Calculations on FeGa2SnO6 (P1) with r2SCAN+U yield an electron mass (at 6° from the normal to the ab plane) of 0.26 m_e and an electron mass (across that direction) of 0.25 m_e.
With r2SCAN+rVV10, we obtain for ordered GeSe1.5S0.5 (Cm) an electron mass (at 16° from the normal to the bc plane) of 0.44 m_e, an electron mass (along b) of 0.59 m_e and an electron mass (at 16° from c) of 0.60 m_e.
With r2SCAN+rVV10, we obtain for Rb3Na2TlBi2 (P3m1) an electron mass (in the ab plane) of 0.61 m_e and an electron mass (along c) of 0.51 m_e.
Calculations on orthorhombic RbFeO2 with r2SCAN+U yield an electron mass (along a) of 33 m_e.
Calculations on MnInBr2Cl (P21/m) with r2SCAN+U+rVV10 yield an electron mass (along b) of 0.52 m_e, an electron mass (at 8° from [10−1]) of 2.0 m_e and an electron mass (at 10° from [101]) of 2.6 m_e.
Calculations on Rb3Ag2HAs4O14 (P-1) with r2SCAN yield an electron mass (along a) of 0.95 m_e.
Calculations on C16H11ClO2 (P-1) with r2SCAN+rVV10 yield an electron mass (at 13° from [1−10]) of 2.5 m_e and an electron mass (at 19° from [110]) of 4.0 m_e.
With r2SCAN+rVV10, we obtain for Tl3Ba2UTe6 (C2/m) an electron mass (at 4° from a) of 2.7 m_e, an electron mass (along b) of 5.5 m_e and an electron mass (at 4° from the normal to the ab plane) of 29 m_e.
Calculations on Zr2TiNi4Sb4 (I-42m) with r2SCAN yield an electron mass (in the ab plane) of 1.4 m_e and an electron mass (along c) of 0.54 m_e.
Calculations on Sr2HgSbP (Cmc21) with r2SCAN+rVV10 yield an electron mass (along b) of 0.083 m_e, an electron mass (along c) of 0.17 m_e and an electron mass (along a) of 0.19 m_e.
With r2SCAN, we obtain for Cu2InAlSe4 (I-42m) an electron mass (in the ab plane) of 0.11 m_e and an electron mass (along c) of 0.12 m_e.
With r2SCAN, we obtain for CsNdP4O12 (P21) an electron mass (at 12° from [101]) of 0.56 m_e, an electron mass (along [10−1]) of 0.58 m_e and an electron mass (along b) of 0.58 m_e.
With r2SCAN+rVV10, we obtain for TaTe2Br6 (P-1) an electron mass (at 2° from a) of 1.2 m_e, an electron mass (at 8° from the normal to the ab plane) of 9.4 m_e and an electron mass (at 9° from b) of 38 m_e.
Calculations on TlScP2S6 (Fdd2) with r2SCAN+rVV10 yield an electron mass (along a) of 4.6 m_e, an electron mass (along c) of 5.4 m_e and an electron mass (along b) of 6.2 m_e.
With r2SCAN+U, we obtain for CsMnCl3·2H2O (Pcca) an electron mass (along a) of 0.41 m_e, an electron mass (along c) of 0.49 m_e and an electron mass (along b) of 0.50 m_e.
With r2SCAN, we obtain for NaMgAsO4 (I-4) an electron mass (in the ab plane) of 0.50 m_e and an electron mass (along c) of 0.47 m_e.